Calculated properties

When a 2D sheet of Mo1 S4 W1 is calculated with DFT-r2SCAN, the ionization potential is 6.0 eV.

We ran HSE06@PBE on a sheet of Mo3S4Se2 (+1% biaxial strain in its plane) (remark: doubtful) and found that its ionization potential is 6.2 eV.

We ran r2SCAN+rVV10 on a sheet of SnSSe and found that its ionization potential is 6.4 eV.

When a 2D sheet of Hf2 S3 Se3 Sn1 is calculated with DFT-PBE (remark: doubtful), the ionization potential is 6.1 eV.

We ran DFT-PBE on a sheet of Hf3S4Se2 (+1% uniaxial strain in its plane, at right angles to a shortest lattice vector, other dimensions held) and found that its ionization potential is 6.0 eV.

We ran DFT-PBE on a 2D sheet of Sb2 Te3 (-3% biaxial strain in its plane) and found that its ionization potential is 4.7 eV.

We ran DFT-PBEsol on a sheet of Al2SeS (on the lattice of Ga2SeS) (remark: doubtful) and found that its ionization potential is 6.1 eV.

We ran DFT-PBE on a 2D sheet of Pt3 S1 Se4 Te1 (+1.6% uniaxial strain along a shortest lattice vector, other dimensions held) (remark: doubtful) and found that its ionization potential is 5.8 eV.

When a sheet of PbO is calculated with DFT-HSE06, the ionization potential is 5.3 eV.

We ran r2SCAN+rVV10 on a 2D sheet of Bi1 Sb3 Se4 Te2 (-1.6% biaxial strain in its plane) and found that its ionization potential is 5.7 eV.

When a sheet of In2SeS (+4.8% uniaxial strain along a shortest lattice vector, other dimensions held) is calculated with DFT-PBE (remark: doubtful), the ionization potential is 6.0 eV.

We ran DFT-PBEsol on a 2D sheet of Ga1 In1 S2 (+1% biaxial strain in its plane) (remark: doubtful) and found that its ionization potential is 6.5 eV.

We ran DFT-r2SCAN on a 2D sheet of As1 P1 S8 Sb2 and found that its ionization potential is 5.8 eV.

We ran PBE0@PBE on a 2D sheet of Hf1 S4 Zr1 (-1.5% biaxial strain in its plane) and found that its ionization potential is 7.2 eV.

When a 2D sheet of In1 Sb2 Sc1 Te6 is calculated with DFT-PBE (remark: doubtful), the ionization potential is 5.0 eV.

When a 2D sheet of Sc2 Se1 Te2 (+3% uniaxial strain in its plane, at right angles to a shortest lattice vector) is calculated with DFT-HSE06, the ionization potential is 5.8 eV.